{"compound": "monoclinic Ni3RuCo4Si3Ge", "space_group": "Pm, no. 6", "method": "PET-OMat-S (machine-learned potential)", "transverse speed of sound in a polycrystal [km/s]": 3.202, "elastic Debye temperature [K]": 475.2}